Computed values

When Sc<sub>2</sub>InSe in R3m is calculated with r2SCAN, the mean Bader charge (Sc) is 1.44 e, the mean Bader charge (In) is -1.28 e and the mean Bader charge (Se) is -1.60 e.
When HfCu4Si2 in P42/mnm is calculated with r2SCAN, the mean Bader charge (Hf) is 1.66 e, the mean Bader charge (Cu) is -0.19 e and the mean Bader charge (Si) is -0.45 e.
When K4ZnU3N8 in R-3m is calculated with r2SCAN, the mean Bader charge (K) is 0.78 e, the mean Bader charge (Zn) is 1.13 e, the mean Bader charge (U) is 2.49 e and the mean Bader charge (N) is -1.47 e.
When RuCuAl<sub>2</sub> in P4/mmm is calculated with r2SCAN, the mean Bader charge (Ru) is -2.61 e, the mean Bader charge (Cu) is -1.06 e and the mean Bader charge (Al) is 1.84 e.
When TaCoP in Pnma is calculated with r2SCAN, the mean Bader charge (Ta) is 1.33 e, the mean Bader charge (Co) is -0.12 e and the mean Bader charge (P) is -1.21 e.
We ran r2SCAN on Sc<sub>2</sub>AgSe in Cmcm and found that its mean Bader charge (Sc) is 1.58 e, its mean Bader charge (Ag) is -1.60 e and its mean Bader charge (Se) is -1.55 e.
We ran r2SCAN on BiTi<sub>2</sub>TaO<sub>8</sub> in C2/m and found that its mean Bader charge (Bi) is 2.06 e, its mean Bader charge (Ti) is 2.31 e, its mean Bader charge (Ta) is 3.05 e and its mean Bader charge (O) is -1.22 e.
We ran r2SCAN on KCON<sub>5</sub> in P2<sub>1</sub>/c and found that its mean Bader charge (K) is 0.89 e, its mean Bader charge (C) is 1.48 e, its mean Bader charge (O) is -0.64 e and its mean Bader charge (N) is -0.35 e.